{"compound": "NV⁻ in diamond with cap Ge and back Ge+Ge at (+2, +2, −2)% strain, 0.57% ¹³C", "method": "VASP (PBE) and PyCCE", "expected number of nuclear memories per defect": 0.158, "effective transverse relaxation time T2* [µs]": 4.23, "Hahn-echo decay time [ms]": 1.70}